Simulation summary

Compound  Symmetry  System  Functional  Result
θ-Al2O3  -  Hf_Al-V_O associate, charge 0, spin 1/2, on the Al site with 6 O at a mean 1.93 Å and the O site with 3 Al at a mean 1.79 Å, about Cs symmetry, nucleus: Al with 6 O at 1.86 to 2.02 Å, 3.21 Å from the atom with the most spin, mean of 2 alike  hybrid DFT (HSE06)  quadrupole coupling eQVzz/h of ²⁷Al 3.36 MHz; field-gradient asymmetry η 0.12; net spin on the atom (in its Voronoi cell) 0.002 electrons; net s spin on the atom (in its PAW sphere) 0.001 electrons; net p spin on the atom (in its PAW sphere) 0.001 electrons
wurtzite AlN  P63mc, hexagonal  Ge_Al-V_N associate, charge -3, spin 1/2, about Cs symmetry, nucleus: Al with 4 N at 1.81 to 1.94 Å, 3.27 Å from the atom with the most spin, mean of 2 alike  hybrid DFT (HSE06)  quadrupole coupling eQVzz/h of ²⁷Al -10.0 MHz; field-gradient asymmetry η 0.22; net spin on the atom (in its Voronoi cell) -0.001 electrons; net p spin on the atom (in its PAW sphere) -0.001 electrons